First-principles data

Calculations on Ta(NH₂)Cl₃* dissociation into TaCl₃* + NH₂* on the nitrogen-terminated (101̄1) surface of ε-TaN with rev-vdW-DF2 yield a Ta–N distance in the transition state, breaking bond of 3.35 Å, a rigid-slab imaginary frequency at the first-order saddle point, given as a positive number of 101 cm^-1, a net Bader charge of the adsorbate at the transition state of -0.57 e and an E_ZPE(TS) − E_ZPE(IS) of -0.06 eV.